Simulation summary

When Cd₃Se₂Te (P3m1) (biaxial ε∥ = +3%, (0001) plane) is calculated with PBE0 (remark: without LO-TO splitting), the highest optical phonon frequency at Γ is 190 cm^-1.